Simulation summary

formula	space group	system	theory	result	expt.
Nb	P63/mmc	(10-10) surface, 4.7 Å film	GGA-PBEsol	specific surface energy 2.3 J m⁻²	Nb (Im-3m): mean surface energy = 2.1 J/m² (high temperature, near melting point)
CuAgGaAlTe4	C2, #5	-	r²SCAN	V/N 29 Å³/atom	-
ZrPdIn2 (110) surface	P4/mmm, #123	film 4.5 angstroms in thickness	HISS	calculated band gap E_g 0.0 eV	-
AuCu2 (110) surface	I4/mmm, #139	film 8.6 angstroms in thickness	WC	mean density of states in a window of roughly ±0.2 eV centred on E_F 0.291 states/eV per atom	-